Calculated properties

Within r2SCAN meta-GGA, a neutral Pt-on-Pd antisite in Fe3PtPdNi3 [P4mm] (32-atom cell) is found to have a density of states within about 0.4 eV of the Fermi level of 0.722 states/eV per atom, a spin polarisation near the Fermi level of -61.42 %, a net spin moment of the cell of 48.21 μB and a largest spin moment on one atom of 3.261 μB.
Within r²SCAN+SOC, Al₄La₃Si₆ [P3̄m1] is found to have a density of states within about 0.4 eV of the Fermi level of 0.329 states/eV per atom.
Y₃LaSi₄ [Cm] was studied in r2SCAN meta-GGA, where its density of states within about 0.4 eV of the Fermi level equals 0.573 states/eV per atom, its shear modulus (Hill average) equals 58.33 GPa, its Young's modulus (Hill average) equals 141.5 GPa, its Poisson's ratio (Hill average) equals 0.213, its longitudinal speed of sound in a polycrystal equals 5.825 km/s and its transverse speed of sound in a polycrystal equals 3.519 km/s.
Within DFT (PBEsol), Ni₂TiNa₂S₄ [P1̄] is found to have a density of states within about 0.4 eV of the Fermi level of 0.618 states/eV per atom.
The point defect Ag_Pt (next to 1 Al, 7 Pt and 4 Zn) in AlZn₂Pt₅ [Pbam] (site fraction 1/20) was studied in r²SCAN+SOC, where its density of states within about 0.4 eV of the Fermi level equals 0.315 states/eV per atom.
Within HSEsol, Al₆Ni₂Co₃Rh [C2/m] is found to have a density of states within about 0.4 eV of the Fermi level of 0.213 states/eV per atom, a spin polarisation near the Fermi level of 21.67 % and a largest spin moment on one atom of 1.337 μB.
The point defect Zn_Al in SnAlMg₄ [P4/mmm] (site fraction 1/4) was studied in LAK, where its density of states within about 0.4 eV of the Fermi level equals 0.324 states/eV per atom.
LaYGeSe [R3m] was studied in MGGAC, where its density of states within about 0.4 eV of the Fermi level equals 0.227 states/eV per atom.
In₂Al₂Cu₂Ag [Amm2] was studied in TM, where its density of states within about 0.4 eV of the Fermi level equals 0.369 states/eV per atom.
Within r²SCAN+D3(BJ), the point defect Br_Se (3-fold site) in Sb₃Se₄ [R3̄m] (site fraction 1/16) is found to have a density of states within about 0.4 eV of the Fermi level of 0.410 states/eV per atom.
The point defect Hf_Zr (14-fold site) in AlZr₃N [Cmcm] (x_Hf = 8.33%) was studied in r2SCAN meta-GGA, where its density of states within about 0.4 eV of the Fermi level equals 0.542 states/eV per atom.
Within optPBE-vdW, a neutral Pt interstitial in Y8Pt3PSe4 [R-3m] (32-atom cell) is found to have a density of states within about 0.4 eV of the Fermi level of 0.581 states/eV per atom.
Within r2SCAN meta-GGA, Zn₆Pd₅ [C2/m] is found to have a density of states within about 0.4 eV of the Fermi level of 0.294 states/eV per atom.
Ru₂CaBa₃O₈Cl [Cm] (middle one of the dopant pairs) was studied in r2SCAN meta-GGA, where its density of states within about 0.4 eV of the Fermi level equals 0.576 states/eV per atom.
Zr₄MgN₅ [I4/m] was studied in BEEF-vdW, where its density of states within about 0.4 eV of the Fermi level equals 0.233 states/eV per atom.
Within DFT-LDA, Al₅GaAg [P4/mmm] is found to have a density of states within about 0.4 eV of the Fermi level of 0.379 states/eV per atom.
AlCu₂Ag₂ [P3m1] was studied in rev-vdW-DF2, where its density of states within about 0.4 eV of the Fermi level equals 0.291 states/eV per atom.
Within SOGGA, Ga₃CoSc [Pm3̄m] is found to have a density of states within about 0.4 eV of the Fermi level of 0.467 states/eV per atom.
Within HSE06 hybrid DFT, Pt₄La₃Ge₂Si₂ [Immm] is found to have a density of states within about 0.4 eV of the Fermi level of 0.511 states/eV per atom.
Within DFT (PBEsol), the point defect Pt_Nb in A15 SnNb₃ [Pm3̄n] (site fraction 1/24) is found to have a density of states within about 0.4 eV of the Fermi level of 0.961 states/eV per atom.
Within r2SCAN meta-GGA, Mg2Zr2PdPt3 [Imm2] is found to have a density of states within about 0.4 eV of the Fermi level of 0.536 states/eV per atom and an energy of mixing from MgZrPd2 and MgZrPt2 in the P63/mmc structure of -12.12 meV/atom.
AlPd₆Ba₂B [C2/m] was studied in optB88-vdW, where its density of states within about 0.4 eV of the Fermi level equals 0.401 states/eV per atom.
Within DFT-LDA, Ga₂Cu₃Au₆ [P1̄] is found to have a density of states within about 0.4 eV of the Fermi level of 0.284 states/eV per atom.
The point defect Na_Ag in AgBa₂O₃ [Immm] (site fraction 1/5) was studied in HSE06 hybrid DFT, where its density of states within about 0.4 eV of the Fermi level equals 0.094 states/eV per atom.